## scission of a ring bond in cyclo[C(CH2CH3)(O)CHCCHCH]*, yielding CH3CH2C(O)CHCCHCH*, on Ir(211)
RPBE//rev-vdW-DF2 results
activation energy from the adsorbed reactant: 0.85 eV

## Ir(C2H4)(CO)3* dissociation into Ir(CO)3* and C2H4* on the Al/Ir-terminated IrAl(110) surface
RPBE//rev-vdW-DF2 results
remark: the barrier may be too low, as DFT didn't follow the whole path; the barrier may be far too high, as the path may not begin at the reactant's lowest pose
activation energy from the adsorbed reactant: 0.57 eV

## the reaction CHNH* → CH* + NH* on Al-terminated γ-TiAl(110)
r2SCAN+rVV10//rev-vdW-DF2 results
remark: the same calculation in rev-vdW-DF2 missed its lab check; the slab's lower magnetic state isn't used
activation energy from the adsorbed reactant: 0.35 eV

## the reaction NO* → N* + O* on Si-terminated PtSi(011) (axes b < a < c)
r2SCAN+rVV10//rev-vdW-DF2 results
remark: the same calculation in rev-vdW-DF2 missed its lab check
activation energy from the adsorbed reactant: 0.50 eV

## surface dissociation step AlClI* + * → AlCl* + I* on Al/Sc-terminated Al3Sc(111)
optB88-vdW//rev-vdW-DF2 results
remark: the same calculation in rev-vdW-DF2 missed its lab check
activation energy from the adsorbed reactant: 0.05 eV

## MoI* + * → Mo* + I* on Si-terminated Mo3Si(110), with * a surface site
optB88-vdW//rev-vdW-DF2 results
remark: the same calculation in rev-vdW-DF2 missed its lab check
activation energy from the adsorbed reactant: 0.91 eV

## cyclo[CH2CH2CHCHCH]* dissociation to CpH* and H* over Al/Ni-terminated NiAl(110)
rev-vdW-DF2 results
remark: this method missed its lab check
activation energy from the adsorbed reactant: 0.64 eV

## surface dissociation step Ti(NH2)I2* + * → Ti(NH2)I* + I* on N/Ti-terminated TiN(100)
rev-vdW-DF2 results
remark: this method missed its lab check; the top lies below the separated reactants or products
activation energy from the adsorbed reactant: 0.56 eV

## surface dissociation step CH2OH* + * → CHOH* + H* on Co/Si-terminated CoSi2(110)
optB88-vdW//rev-vdW-DF2 results
remark: the same calculation in rev-vdW-DF2 missed its lab check
activation energy from the adsorbed reactant: 0.85 eV

## reaction SiHF3* → SiHF2* + F* on Ru/Si-terminated CsCl-type RuSi(110)
rev-vdW-DF2 results
remark: this method missed its lab check; a pose with a barely broken bond is lower; the barrier may be too low, as DFT didn't follow the whole path; it probably has a faster way to split; DFT didn't follow the whole path
activation energy from the adsorbed reactant: 0.96 eV

## surface dissociation step SiICH2CHCH2* + * → SiCH2CHCH2* + I* on Ni/Si-terminated NiSi(111)
rev-vdW-DF2 results
remark: this method missed its lab check; the surface itself rearranges; the saddle has no imaginary mode on a rigid slab
activation energy from the adsorbed reactant: 0.02 eV

## reaction Ru(dmbd)(CO)* → Ru(dmbd)* + CO* on Ru(10-11), dmbd: 2,3-dimethylbutadiene
RPBE//rev-vdW-DF2 results
activation energy from the adsorbed reactant: 0.13 eV

## cyclo[CH2CH2CH2CH2CH2CH2]* → cyclo[CH2CH2CH2CH2CH2CH]* + H* on Cu(111)
rev-vdW-DF2 results
remark: this method missed its lab check
activation energy from the adsorbed reactant: 1.45 eV
Ea,app (from the gas-phase reactant): 0.95 eV

## the reaction cyclo[CCHCHCHCH]* → cyclo[CCCHCHCH]* + H* on Mo(110)
optB88-vdW//rev-vdW-DF2 results
remark: the same calculation in rev-vdW-DF2 missed its lab check
activation energy from the adsorbed reactant: 0.62 eV

## reaction TiCpCl3* → TiCpCl2* + Cl* on Si-terminated C49-TiSi2(021) (axes a < c < b)
r2SCAN+rVV10//rev-vdW-DF2 results
remark: the same calculation in rev-vdW-DF2 missed its lab check; DFT didn't follow the whole path
activation energy from the adsorbed reactant: 0.20 eV
Ea,app (from the gas-phase reactant): -0.54 eV

## dissociation of adsorbed BO into adsorbed B and O on Si-terminated tetragonal MoSi2(112)
rev-vdW-DF2 results
remark: this method missed its lab check; a lower path, on which other bonds change too, may exist
activation energy from the adsorbed reactant: 1.68 eV

## *SiCl3N(C(CH3)(NCH3))(CH3) dissociation to *Me-amd + *SiCl3 on the Ni termination of δ-Ni2Si(100) (unit cell with b < a < c), Me-amd: N,N'-dimethylacetamidinate
optB88-vdW//rev-vdW-DF2 results
remark: the same calculation in rev-vdW-DF2 missed its lab check; a lower, chelated state may have been missed; DFT didn't follow the whole path; further bonds break past the saddle
activation energy from the adsorbed reactant: 0.44 eV

## bond scission of adsorbed CHCHCHCHCHCO that gives CCHCHCHCHCO* and H* on rhodium (111)
optB88-vdW//rev-vdW-DF2 results
remark: the same calculation in rev-vdW-DF2 missed its lab check
activation energy from the adsorbed reactant: 0.40 eV

## cyclo[CH(SiCl2)CHCHCHCH]* → C5H5* + SiCl2* on the Si-terminated (011) surface of MnP-type RhSi (b < a < c)
RPBE//rev-vdW-DF2 results
activation energy from the adsorbed reactant: 0.81 eV

## the reaction MoNBr* → MoN* + Br* on Mo/N-terminated β-Mo2N(001)
r2SCAN+rVV10//rev-vdW-DF2 results
remark: the same calculation in rev-vdW-DF2 missed its lab check; the saddle has no imaginary mode on a rigid slab
activation energy from the adsorbed reactant: 0.79 eV

## reaction TiCpCl2* → TiCpCl* + Cl* on Al-terminated Al3Ti(110)
r2SCAN+rVV10//rev-vdW-DF2 results
remark: the same calculation in rev-vdW-DF2 missed its lab check; may include the slab's own magnetism; the top lies below the separated reactants or products
activation energy from the adsorbed reactant: 0.32 eV

## reaction Rh(CH3CH(CH2)CH3)(CO)2* → Rh(CH3C(CH2)CH3)(CO)2* + H* on Al/Rh-terminated RhAl(110)
RPBE//rev-vdW-DF2 results
remark: the barrier may be too low, as DFT didn't follow the whole path
activation energy from the adsorbed reactant: 0.30 eV

## reaction Al(CH3)2(Cp)* → Al(CH3)2* + (Cp)* on Al-terminated RuAl(100)
RPBE//rev-vdW-DF2 results
activation energy from the adsorbed reactant: 0.13 eV
Ea,app (from the gas-phase reactant): -0.09 eV

## the reaction CH3NH* → CH3* + NH* on Co/Si-terminated CoSi(100)
RPBE//rev-vdW-DF2 results
activation energy from the adsorbed reactant: 1.94 eV